DFT results

At the WC level, monoclinic AlWO4 [C2/m, #12] (biaxial ε∥ = -0.5%, (010) plane) shows a calculated band gap of 1.1 eV.

At the HSE12s level, trigonal Pb2MgSSe2 [P-3m1, #164] shows a calculated band gap of 0.9 eV.

According to evGW@r2SCAN, orthorhombic AlIn3SbAs3 [Pmm2, #25] (in the unit cell of In3AlSbP3) has a calculated band gap of 1.2 eV.

According to PBEsol+SOC, trigonal ZrTi3C2As2 [P3m1, #156] (in the unit cell of Ti3TaC2As2) has a calculated band gap of 0.0 eV.

At the hybrid DFT (HSE06) level, SrRuO3 [I4/mcm] shows a calculated band gap of 0.0 eV. When SrRuO3 (Pnma) is measured, the band gap is 0 eV (a metal, no gap).

According to DFT (LDA), monoclinic PoSe2 [C2/m, #12] has a calculated band gap of 0.0 eV.

According to hybrid DFT (HSE06), cubic InLaF6 [Fm-3m, #225] has a calculated band gap of 8.1 eV.

At the DD-RSH-CAM level, MgSnO3 [P21/m] shows a calculated band gap of 5.1 eV. In experiments on MgSnO3 (phase not stated), the optical gap is 3.38 eV (film, direct allowed, spray-deposited from 1:1 Mg:Sn solution, annealed at 500 C, Tauc plot).